formula & experimental value & functional & electronic dielectric constant \\
\hline
wurtzite BeO & electronic permittivity 3 (alpha, 300 K, approximate) & r2SCAN0 & 2.85 \\